First-principles data

α-cristobalite SiO₂ cut along the (101) plane and hydroxylated to 4.9 Q³ Si–OH groups per nm², etch step (*O)3SiF + PF3(g) → (*O)2SiF2 + *OPF2 (PF3 breaking the Si-O back bond), 1.63 nm² surface cell
functional: r2SCAN+rVV10
remark: so low a frequency is only rough
lower limit of the transition-state imaginary vibrational frequency: 172 cm^-1